Calculated properties

intermediate in the aqueous cleavage of the Al-Sb bond of Al(OH)2(H2O)-SbH2 (a cluster model of AlSb) by acid hydrolysis with H3O⁺, 3 further explicit waters, etchant at 1 mol/L, hydrolysis; at this point: with the bond broken and no new group other than water on the metal; ωB97M-V/SMD//B3LYP-D4; intrinsic atomic orbital charge on the central Al 1.66 e; intrinsic atomic orbital charge on the leaving Sb -0.38 e